Simulation summary

crystal, space group, theory, remark, result
Ca3NiVO6, R-3c, PBEsol, doubtful, calculated band gap 0.00 eV
Mg4La2PtLi, Amm2, PBEsol, -, density of states within about 0.2 eV of the Fermi level 0.617 states/eV per atom; shear modulus (Hill average) 22.07 GPa; Young's modulus (Hill average) 57.18 GPa; Poisson's ratio (Hill average) 0.295; longitudinal speed of sound in a polycrystal 3.889 km/s; transverse speed of sound in a polycrystal 2.095 km/s